Calculated properties

When a Ga atom (bonded to 4 O; to 5 O without the defect; 2.13 Å from the defect) at an O vacancy (charge +2; the missing O was bonded to 2 In, 1 Ga and 1 Zn; nearest metals Ga at 2.1 Å, In at 2.3 Å, Zn at 2.6 Å, In at 3.1 Å and Zn at 3.3 Å) in amorphous indium gallium zinc oxide with an atomic ratio of In:Ga:Zn = 1:2:1 is calculated with HSE06 on r2SCAN geometries (remark: such values missed their lab check; a learned potential made the glass), the quadrupole coupling C_Q of ⁷¹Ga is -19.2 MHz.
We ran LAK on r2SCAN geometries on a Ga atom (bonded to 5 O; 2.60 Å from the defect) at interstitial H (charge +1; as a hydroxyl; nearest metals Ga at 2.3 Å, Ga at 2.4 Å, Ga at 2.6 Å, Zn at 2.6 Å and Zn at 3.0 Å) in amorphous oxide of Ga and Zn in the atomic ratio 2:1 (remark: such values missed their lab check; a learned potential made the glass) and found that its quadrupole coupling C_Q of ⁷¹Ga is -24.0 MHz.
When a Ga atom (bonded to 4 O; 3.10 Å from the defect) at interstitial H (charge -1; as H on metal; nearest metals Ga at 1.7 Å, Zn at 1.7 Å, Ga at 3.0 Å, Ga at 3.1 Å and Ga at 3.2 Å) in amorphous oxide of Ga and Zn in the atomic ratio 5:1 is calculated with LAK on r2SCAN geometries (remark: such values missed their lab check; a learned potential made the glass; usually not the lowest form at this charge; includes a lasting rearrangement of the glass), the quadrupole coupling C_Q of ⁷¹Ga is -13.6 MHz.
When a Ga atom (bonded to 4 O; 3.21 Å from the defect) at an O vacancy (charge +2; the missing O was bonded to 3 Ga; nearest metals Ga at 1.6 Å, Ga at 2.3 Å, Ga at 3.0 Å, Ga at 3.2 Å and Ga at 3.3 Å) in amorphous indium gallium zinc oxide with an atomic ratio of In:Ga:Zn = 1:4:1 is calculated with r²SCAN (remark: such values missed their lab check; a learned potential made the glass; includes a lasting rearrangement of the glass), the quadrupole coupling C_Q of ⁷¹Ga is 13.1 MHz and the field-gradient asymmetry η is 0.77.
We ran r²SCAN on a Ga atom (bonded to 4 O; 3.74 Å from the defect) at an O vacancy (charge 0; the missing O was bonded to 3 Ga; nearest metals Ga at 1.4 Å, Ga at 1.7 Å, Ga at 2.1 Å, Ga at 3.1 Å and Ga at 3.6 Å) in amorphous oxide of In and Ga in the atomic ratio 1:5 (remark: such values missed their lab check; a learned potential made the glass) and found that its quadrupole coupling C_Q of ⁷¹Ga is 28.9 MHz and its field-gradient asymmetry η is 0.88.
We ran LAK on r2SCAN geometries on a Ga atom (bonded to 4 O at 1.86 to 1.92 Å) in amorphous oxide of In and Ga in the atomic ratio 1:2 (pristine, quenched model 3) (remark: such values missed their lab check; a learned potential made the glass) and found that its quadrupole coupling C_Q of ⁷¹Ga is -11.0 MHz.
When a Ga atom (with a share of the trapped electrons; neighbours O at 1.91, 1.93 and 1.98 Å; nearest metal Zn at 2.46 Å; 1.99 Å from the defect) at an O vacancy holding one H (charge -1; as H on metal; the missing O was bonded to 1 In, 2 Ga and 1 Zn; nearest metals Zn at 1.6 Å, Ga at 2.0 Å, Ga at 2.1 Å, In at 2.5 Å and Ga at 2.9 Å) in amorphous In-Ga-Zn oxide (In:Ga:Zn = 2:3:1) is calculated with HSE06 on r2SCAN geometries (remark: such values missed their lab check; a learned potential made the glass; it may ionize in a larger cell; metals trap two of the electrons, and in HSE06 such forms are almost never as stable as charge +1), the quadrupole coupling C_Q of ⁷¹Ga is -28.3 MHz and the field-gradient asymmetry η is 0.38.
We ran r²SCAN on a Ga atom (bonded to 4 O; 3.04 Å from the defect) at an O vacancy (charge 0; the missing O was bonded to 1 Ga and 2 Zn; nearest metals Ga at 1.5 Å, Zn at 1.5 Å, Zn at 1.9 Å, Ga at 3.0 Å and Zn at 3.3 Å) in amorphous oxide of Ga and Zn in the atomic ratio 1:2 (remark: such values missed their lab check; a learned potential made the glass) and found that its quadrupole coupling C_Q of ⁷¹Ga is -8.1 MHz and its field-gradient asymmetry η is 0.81.
We ran HSE06 on r2SCAN geometries on a Ga atom (bonded to 4 O; 3.94 Å from the defect) at an O vacancy holding one H (charge +1; as H on metal; the missing O was bonded to 1 Ga and 3 Zn; nearest metals Zn at 1.9 Å, Zn at 1.9 Å, Ga at 2.0 Å, Zn at 2.4 Å and Zn at 3.7 Å) in amorphous oxide of Ga and Zn in the atomic ratio 1:1 (remark: such values missed their lab check; a learned potential made the glass) and found that its quadrupole coupling C_Q of ⁷¹Ga is -18.0 MHz.
We ran LAK on r2SCAN geometries on a Ga atom (bonded to 4 O at 1.83 to 1.85 Å) in amorphous Ga2O3 (defect-free, quenched sample 8) (remark: such values missed their lab check; a learned potential made the glass) and found that its quadrupole coupling C_Q of ⁷¹Ga is 14.7 MHz.
We ran r²SCAN on a Ga atom (bonded to 4 O; 3.73 Å from the defect) at interstitial H (charge +1; as a hydroxyl; nearest metals Ga at 2.6 Å, In at 2.7 Å, In at 2.7 Å, Ga at 3.0 Å and Zn at 3.4 Å) in a-InGaZnO₄ (remark: such values missed their lab check; a learned potential made the glass; includes a lasting rearrangement of the glass) and found that its quadrupole coupling C_Q of ⁷¹Ga is 20.7 MHz and its field-gradient asymmetry η is 0.36.
We ran LAK on r2SCAN geometries on a Ga atom (bonded to 5 O at 1.84 to 2.25 Å) in amorphous In-Ga oxide (In:Ga = 3:1) (defect-free, quenched sample 8) (remark: such values missed their lab check; a learned potential made the glass) and found that its quadrupole coupling C_Q of ⁷¹Ga is -21.5 MHz.